We ran r2SCAN on a neutral Ge vacancy (site 6 of 6) in Ge2SeTe in P3m1 (36-atom cell) (remark: doubtful: the result may have an error that comes from the set-up or the analysis) and found that its mean outward displacement of first-shell atoms from the defect site is 0.009 Å.
When $\mathrm{Ag_{In}}$ (site 1 of 4) in gold indium tin antimonide (Au$_{2}$In$_{2}$SnSb) in Pmm2, no. 25 (1 out of 8) is calculated with LAK (remark: doubtful: it includes the strain energy of another functional's geometry), the substitution energy is 0.1 eV.
When the (0 0 1) facet of HfO$_{2}$ (hafnium oxide) in Pbca, no. 61 (5.0 Å slab) is calculated with HSE06@PBE, the calculated band gap is 4.9 eV. Experiment gives bulk HfO2 (phase not stated) a band gap of 5.8 eV (approximate value).
We ran PBE+D3(BJ) on a sheet of ordered SnS$_{0.5}$Se$_{1.5}$ in Pm, no. 6 (layer count 1) and found that its calculated minimum direct band gap is 0.908 eV.